Simulation summary

1. Sn3Pt12Cr (space group P4/mmm, #123): SevenNet-l3i5 (machine-learned potential) average volume per atom 16 Å3/atom
2. ZrPo (space group P6_3/mmc, #194), uniaxial strain ∥ [1-100]: +1.5%: r2SCAN a-axis lattice constant 3.873 angstrom, unit-cell edge length c 8.180 angstrom, ρ 9.477 g/cm³, mean NN distance 3.020 angstrom, shortest Zr–neighbor distance in the first coordination shell 3.020 angstrom, distance from zirconium to the furthest atom in its first coordination sphere 3.027 angstrom [experiment: unstrained ZrPo (NiAs type, P63/mmc): a = 4.031, c = 6.907 Å (298 K)]
3. Mn2NiMoO6 (space group R3): MACE-MPA-0 (machine-learned potential) lowest Γ-point phonon frequency excluding acoustic modes (imaginary reported as negative) -131.7 cm^-1
4. GaZn2AlNi3 (space group C2/m, #12), under biaxial strain of -2.4% in the (010) plane, other dimensions fixed: r2SCAN mean NN distance 2.399 angstrom, shortest Zn–neighbor distance in the first coordination shell 2.397 angstrom, distance from zinc to the furthest atom in its first coordination sphere 2.428 angstrom
5. Mn2O3 (space group R-3, #148), under biaxial strain of -3% in the (0001) plane, other dimensions fixed: LDA net magnetic moment μ 1.6 Bohr magnetons per atom
6. NbNi (space group Pm-3m, #221): HISS electronic density of states near the Fermi level (within about 0.2 eV) 1.238 states/eV per atom, mean carrier speed at the Fermi energy 3.596 10⁵ m/s
7. Sc3Ag3VSe8 (space group R-3m): PET-OMat-S (machine-learned potential) average volume per atom 23 Å3/atom
8. NbFeF6 (space group Fm-3m, #225), ↑↓↑↓ spin stacking of (311) planes: MS0 electronic density of states near the Fermi level (within about 0.4 eV) 0.785 states/eV per atom, max. atomic spin moment ms 3.613 μ_B